First-principles data

Compound	Space group	System	Method	Remark	Result
BaSn2O3 (barium tin oxide)	Imma	(001) surface, slab thickness = 15.4 Å	HSE12	-	calculated Eg^dir 1.969 eV
KGaH2 (potassium gallium hydride)	Cmcm	-	PET-OMat-S (machine-learned potential)	without LO-TO splitting	highest-frequency Γ mode without LO–TO splitting 1565 1/cm
Cu2GaFeS4	C2	-	GGA-PBEsol	doubtful: it relaxed to a cell whose proportions differ from the given one's by over 8%	volume per atom 18 A^3/atom
6H-zinc sulfide	-	substitutional zirconium impurity at the zinc site (Zr_Zn) (site 3 of 3), 1 in every 18 substituted	r²SCAN	doubtful	net spin magnetic moment per cell 2.001 μB; highest spin moment of any atom 1.138 μB
ordered In0.75Ga0.25P0.75Sb0.25 (010) surface	Amm2	slab thickness = 12.5 Å	GGA-PBEsol	-	E_vac − E_CBM 4.3 eV
Sb2STe2	Cm	substitutional phosphorus impurity at the sulfur site (P_S) (3-fold site), 1 in every 6 substituted	SevenNet-0+D3(BJ) (machine-learned potential)	-	substitution energy 1.0 eV
MgZn2SSe2	I-4m2	neutral Se vacancy, 54-atom cell, from the pure elements	HSE	-	defect formation energy 4.1 eV
CuTa2O6	Imm2	(100) surface, 11.3 Å film	HSEsol	-	net spin moment 0.1 μB per atom
intermetallic ScTiAl6	P4/mmm	substitutional cadmium impurity at the aluminum site (Cd_Al) (next to 8 Al, 2 Sc and 2 Ti), 1 in every 24 substituted	GGA-PBEsol	-	substitution energy 0.4 eV
ordered CsCl0.75Br0.25	Pm-3m	substitutional selenium impurity at the bromine site (Se_Br), 1 in every 4 substituted	RS-DDH	-	net spin magnetic moment per cell 1 μB; highest spin moment of any atom 0.513 μB
intermetallic Mo2RuNi	I4/mmm	-	HSE	-	calculated energy band gap 0.0 eV
Sn3ZrS4Se4	Cm	substitutional indium impurity at the tin site (In_Sn) (next to 2 S and 4 Se), 1 in every 6 substituted	r²SCAN	-	substitution energy 0.2 eV
BaCa2MgSe4 (barium calcium magnesium selenide)	Cmcm	substitutional iodine impurity at the selenium site (I_Se) (next to 4 Ca), 1 in every 16 substituted	r2SCAN+SOC	doubtful: it includes the strain energy of another functional's geometry	substitution energy 1.4 eV
In4N2PAs	P1	O substituting for N (site 1 of 2), 1 in 8	vdW-DF-cx	doubtful: it includes the strain energy of another functional's geometry	substitution energy -2.2 eV
W	Pm-3n	Mg substituting for W (12-fold site), 1 in 32	GGA-PBEsol	-	density of states within about 0.4 eV of the Fermi energy 0.486 states/eV per atom
Sc2Rh5CuB2	P4/mbm	Ni substituting for Cu, 1 in 4	MS1	-	density of states within about 0.4 eV of the Fermi energy 0.499 states/eV per atom
V4C3 (vanadium carbide)	Cmmm	-	r²SCAN	-	density of states within about 0.4 eV of the Fermi energy 0.573 states/eV per atom
ZrTaC2 (zirconium tantalum carbide)	C2/m	(010) surface, slab thickness = 6.4 Å	GGA-PBEsol	-	density of states within about 0.2 eV of the Fermi energy 0.535 states/eV per atom
Sc2WBiO8 (scandium tungsten bismuth oxide)	Cmmm	substitutional sulfur impurity at the oxygen site (S_O) (next to 2 Sc and 1 W), 1 in every 16 substituted	GGA-PBEsol	-	density of states within about 0.4 eV of the Fermi energy 0.261 states/eV per atom
SrCaS2O8	P-3m1	N substituting for O (1-fold site), 1 in 24	AM05	doubtful: it includes the strain energy of another functional's geometry	substitution energy 4.9 eV
CoAs2O6 (10-11) surface	P-31m	slab thickness = 9.1 Å	HISS	not the ground state	net spin moment 0.3 μB per atom
La4YIn5	P4/mmm	-	GGA-PBEsol	-	lowest q = 0 optical phonon frequency ν_opt (minus sign if imaginary) 38.69 1/cm
Sc2AlN3 (scandium aluminum nitride)	C2/m	-	HSE	-	formation enthalpy -1.8 eV per atom
ZrAu2	I4/mmm	(100) surface, 3.5 Å film	r²SCAN	-	average nearest-neighbor distance ⟨dNN⟩ 2.736 Å; extent of the slab's atomic coordinates along the surface normal 2.233 Å; separation of the closest pair of atoms 2.736 Å
CaPdBi	F-43m	(110) surface, 9.5 Å film	MS-PBEl	-	density of states within about 0.2 eV of the Fermi energy 0.647 states/eV per atom
ZrPd2Ag	P4/mmm	(110) surface, 7.3 Å film	v2-sregTM	doubtful	WF 4.4 eV
intermetallic Rh2Co3	I4/mmm	-	GGA-PBEsol	-	lowest q = 0 optical phonon frequency ν_opt (minus sign if imaginary) 127.3 1/cm
ordered Sn0.5Si0.5O2	Cmmm	substitutional sulfur impurity at the oxygen site (S_O) (3-fold site), 1 in every 16 substituted	r²SCAN	-	lattice parameter along the a axis 6.109 Å; b lattice parameter 6.707 Å; c-axis lattice parameter 3.161 Å; average distance from the impurity site to its closest neighbour 2.143 Å; relative change in volume per atom 9.541 %
intermetallic AgCu15Al4	P4/mmm	-	WC	doubtful: it includes the strain energy of another functional's geometry	formation enthalpy -0.1 eV per atom
SrAu2SnS4 (strontium gold tin sulfide)	I222	-	r²SCAN	-	directionally averaged hole effective mass (harmonic mean) 0.674 m₀
Ag2HgSnS3Te	Cm	(010) surface, 16.3 Å film	HISS	-	VBM depth below vacuum 6.8 eV
Ti2CoCu2	I4/mmm	-	GGA-PBEsol	-	density of states within about 0.4 eV of the Fermi energy 0.996 states/eV per atom